{"formula": "reaction HCOOH* → CHOH* + O* on Ru(0001) precovered with 1.3 COD per nm²", "case": "1.59 nm² cell, cod: 1,5-cyclooctadiene", "xc": "harmonic transition-state theory on optB88-vdW//rev-vdW-DF2", "remark": "the same calculation in rev-vdW-DF2 missed its lab check on clean surfaces' barriers", "lg(k_fwd/s⁻¹) at 200 °C": 4.8, "lg(k_fwd/s⁻¹) at 300 °C": 6.0, "lg(k_fwd/s⁻¹) at 400 °C": 7.0}
{"formula": "reaction of adsorbed MoBr4 with adsorbed H to give adsorbed MoBr3 and adsorbed HBr on Mo(110) pre-covered with 10.7 H atoms per nm²", "case": "1.12 nm² cell", "xc": "harmonic transition-state theory on RPBE//rev-vdW-DF2", "remark": "it may split as it lands; the barrier may be too high, as the path starts above the reactants' lowest state; no saddle, and the path may rise further; may be too fast, as any rise to the separated fragments isn't counted", "log10 of the forward reaction rate per site in s⁻¹ at unit coverages and 200 °C": -17.1, "log10 of the forward reaction rate per site in s⁻¹ at unit coverages and 300 °C": -11.6, "log10 of the forward reaction rate per site in s⁻¹ at unit coverages and 400 °C": -7.7}
{"formula": "reaction Ir(cod)(Cp)* → Ir(Cp)* + cod* on Ir(111) precovered with 7.4 O per nm²", "case": "1.61 nm² cell, cod: 1,5-cyclooctadiene", "xc": "harmonic transition-state theory on optB88-vdW//rev-vdW-DF2", "remark": "the same calculation in rev-vdW-DF2 missed its lab check on clean surfaces' barriers; DFT didn't follow the whole path; may be too fast, as any rise to the separated fragments isn't counted", "lg(k_fwd/s⁻¹) at 200 °C": 0.4, "lg(k_fwd/s⁻¹) at 300 °C": 2.8, "lg(k_fwd/s⁻¹) at 400 °C": 4.4}
{"formula": "the reaction Rh(acac)3* + H* → Rh(acac)2* + Hacac* on Rh(211) precovered with 10.1 H per nm²", "case": "1.78 nm² cell, Hacac: acetylacetone (enol), acac: acetylacetonate", "xc": "harmonic transition-state theory on r2SCAN+rVV10//rev-vdW-DF2", "remark": "the same calculation in rev-vdW-DF2 missed its lab check on clean surfaces' barriers; the energy of spin polarization is rev-vdW-DF2's; the barrier may be too low, as DFT didn't follow the whole path; a lower path may have been missed; only an estimate, as no saddle converged; the slab's lower magnetic state isn't used; may be too fast, as any rise to the separated fragments isn't counted", "log10 of the forward reaction rate per site in s⁻¹ at unit coverages and 200 °C": -10.5, "log10 of the forward reaction rate per site in s⁻¹ at unit coverages and 300 °C": -6.4, "log10 of the forward reaction rate per site in s⁻¹ at unit coverages and 400 °C": -3.4}